DFT results

| formula | symmetry | system | functional | ⟨d_NN⟩ [Å] | separation of the film's two opposite outermost atomic planes [Å] | shortest interatomic distance [Å] |
|---|---|---|---|---|---|---|
| indium gallium aluminum arsenide InGaAlAs3 | Imm2, #44 | (010) surface, 8.2 Å film | PBEsol | 2.476 | 6.778 | 2.427 |